First-principles data

Within r²SCAN+rVV10, hexagonal Zr5Ge3(10-10)/tetragonal AlGaAs2(112) [zincblende (110)] (remark: this method failed a lab check: work of separation) is found to have a work of separation of 2.46 J/m². Within r²SCAN+rVV10, hexagonal BaAg5(0001)/tetragonal AlInP2(100) [zincblende (110)] (remark: this method failed a lab check: work of separation) is found to have a work of separation of 1.23 J/m².